Calculated properties

Q: What does r²SCAN give for Sc<sub>2</sub>BiSe (space group R-3m, No. 166)?
A: The hyperbolic bandwidth is 0.09 eV, the metric chroma (C*) is 3, the CIELAB lightness is 69, the a* is -1, the b* is -3 and the lowest plasma energy ħω_p over all polarisations is 2.89 eV.

Q: What does r2SCAN+rVV10 give for ordered Mg<sub>0.5</sub>Hg<sub>0.5</sub>S (space group P-4m2, No. 115)?
A: The lattice thermal conductivity along the a axis at 300 K from the Boltzmann transport equation with r2SCAN is 2.83 W/mK, the κ<sub>ph</sub>(300 K) parallel to b from the Peierls–Boltzmann equation at the r²SCAN level is 2.83 W/mK, the lattice contribution to the c-axis thermal conductivity at 300 K from Boltzmann transport theory at the r2SCAN level is 1.22 W/mK, the phonon MFP at 50% of cumulative κ<sub>L</sub> at 300 K from the Boltzmann transport equation with r2SCAN is 8.4 nm, the isotope-pure κ<sub>ph</sub> at T = 300 K, averaged over directions (BTE, r2SCAN) is 2.32 W/mK and the four-phonon scattering rate of heat-carrying phonons normalized to their total rate at 300 K (Boltzmann equation, r2SCAN functional) is 32.2 %.

Q: What does r²SCAN give for SrMg<sub>2</sub>Bi<sub>2</sub> (space group P-3m1, No. 164)?
A: The net magnetic moment μ is 0.0 Bohr magnetons per atom.

Task: estimate the r²SCAN result for Rb2MnF5 (space group P4/mmm).
Answer: formation energy per atom -3.0 eV per atom